amorphous 5:1:3 indium-gallium-zinc oxide, O atom (bonded to 3 In and 1 Zn at 2.06 to 2.34 Å), pristine structure from quench run 3 / HSE06 on r²SCAN geometries (remark: such values missed their lab check; a learned potential made the glass) / ¹⁷O quadrupole coupling constant (C_Q): 3.67 MHz
the reaction Rh(C2H5)Cl2* → RhCl2* + C2H5* on Al/Rh-terminated RhAl(110) / RPBE//rev-vdW-DF2 / E$_a$ from the adsorbed reactant: 1.19 eV
V_O near the a-ZrO$_2$/a-SiO$_2$ interface, 5.4 Å into the amorphous SiO2 from interface 1, total charge 0, reaction: Si-Si + H2 → Si-H + H-Si / r²SCAN+rVV10 (remark: one path at one site in one model; may include a change elsewhere in the stack; not checked against measurements) / IS energy referenced to the separated reactants, neutral site and gas-phase H$_2$: 0.29 eV / relative energy of the transition state (zero: separated neutral site and H$_2$ gas molecule): 2.68 eV / ΔE$_{FS}$ vs. neutral site + H$_2$(g): 0.38 eV
amorphous In-Ga-Zn oxide (In:Ga:Zn = 4:2:3), In atom (bonded to 6 O; 2.77 Å from the defect) (the lower in coupling of 2 such) at interstitial H (charge -1; as a hydroxyl; nearest metals Zn at 2.4 Å, Zn at 2.6 Å, Ga at 2.7 Å, In at 2.8 Å and In at 2.8 Å) / LAK on r²SCAN geometries (remark: such values missed their lab check, which had only other elements; a learned potential made the glass; metals trap two of the electrons, and in HSE06 such forms are almost never as stable as charge +1) / quadrupole coupling constant C_Q of ¹¹⁵In: -172 MHz
amorphous In-Zn oxide (In:Zn = 2:1), O atom (bonded to 1 In and 3 Zn; 3.22 Å from the defect) at an O vacancy (charge +2; the missing O was bonded to 3 In and 1 Zn; nearest metals In at 2.1 Å, In at 2.2 Å, Zn at 2.3 Å, In at 2.7 Å and Zn at 3.2 Å) / r²SCAN (remark: not checked against measurements; a learned potential made the glass; includes a lasting rearrangement of the glass; without the cell's charged background, about 0.2 eV higher per unit of positive charge; with the core hole its sign may differ) / ΔE$_B$(O 1s, initial state) with respect to the pristine-film O average: 0.25 eV / ΔE$_B$(O 1s, initial state) with respect to the same site in the defect-free cell: 0.18 eV
isolated Xe⁰–Pt⁰ atom pair, lowest potential curve found, separated-atom asymptote set to zero / scalar-relativistic LDA (remark: not checked against measurements; lacks spin-orbit coupling, which matters here) / interaction energy ΔE$_{int}$ at 1.2 Å: 135.4 eV / interaction energy ΔE$_{int}$ at 1.3 Å: 85.86 eV / interaction energy ΔE$_{int}$ at 1.4 Å: 54.28 eV / interaction energy ΔE$_{int}$ at 1.5 Å: 33.93 eV / interaction energy ΔE$_{int}$ at 1.6 Å: 20.72 eV / interaction energy ΔE$_{int}$ at 1.8 Å: 6.561 eV
Al/Mo co-substituted ZrO$_2$ (monoclinic, P21/c) with cation fractions of 12.5% and 6.25%, respectively, fully relaxed, single Zr$_{26}$Al$_4$Mo$_2$O$_{64}$ SQS / r²SCAN+rVV10 (remark: the monoclinic phase is strongly distorted) / lattice angle β: 98.3 degrees / volume per cation: 34.28 Å3
wurtzite AlN with Mg on 25% of the cation sites and Hf on 25% of the cation sites, stress-free, one quasi-random Al24Mg12Hf12N48 cell, single domain / r²SCAN+rVV10 (remark: this method missed its lab check) / effective d33,f of a film clamped by its substrate, along c: 20.92 pm/V